Boltzmann equation in r2SCAN run on trigonal PmCu2BS4 (space group P3_121, trigonal), temperature: 300 finished: mean lattice thermal conductivity in r2SCAN at 300 K = 2.03 W/(m K), lattice thermal conductivity in its worst direction at 300 K by the Boltzmann equation in r2SCAN = 2.02 W/(m K), ratio of the best direction's lattice thermal conductivity to the worst's at 300 K by the Boltzmann equation in r2SCAN = 1.01, mean width of the phonons, as a share of their frequency, in r2SCAN at 300 K = 3.3 %, share of the lattice thermal conductivity that is tunnelling between modes at 300 K by the Boltzmann equation in r2SCAN = 12.16 %
HSE06 hybrid DFT run on tetragonal Ag2ZnSnS4 (space group I-42m, tetragonal) finished: net magnetic moment = 0.00 μB per atom
HSEsol run on low-temperature argyrodite Cu8GeS6 finished: theoretical least direct gap = 1.81 eV, density = 5.37 g/cm³, energy above competing phases = 26 meV/atom [observed: density = 5.24 g/cm³ (α, experimental density)]
r2SCAN's bands fitted to HSE06's (with spin-orbit coupling) run on orthorhombic Sn3SeS2 (space group Pnma, orthorhombic), temperature: 900, bands: hse06, carriers: electrons, doping: 19 finished: band gap of the bands used, in HSE06 with spin-orbit coupling = 1.05 eV
HSE06 hybrid DFT run on orthorhombic ZnGeN2 (space group Pna21) finished: net magnetic moment = 0.00 μB per atom
r2SCAN meta-GGA run on Ga4Sb3As (space group I-42m), (211) surface finished: surface energy = 0.65 J/m²
HSE06 hybrid DFT run on 2H-VS2 (space group P63/mmc) finished: volume = 20.0 Å³ per atom
r2SCAN meta-GGA run on rhombohedral SrCdO2 (space group R-3m, rhombohedral) finished: shear modulus = 43 GPa, Young's modulus = 115 GPa
r2SCAN meta-GGA run on orthorhombic Cs2HfO3 (space group Cmcm, orthorhombic) finished: net magnetic moment = 0.00 μB per atom
r2SCAN+rVV10 run on rhombohedral Mo2AsTe4 (space group R-3m, rhombohedral) finished: net magnetic moment = 0.00 μB per atom
Meep, on r2SCAN+rVV10 with the gap of HSE06 run on hexagonal La2O2S (space group P-3m1, trigonal) finished: wire-grid extinction ratio at 193 nm = 39.2 dB, wire-grid transmittance at 193 nm = 20 %
HSE06 hybrid DFT run on tetragonal ThMgSbN (space group P4/nmm, tetragonal) finished: theoretical least direct gap = 1.43 eV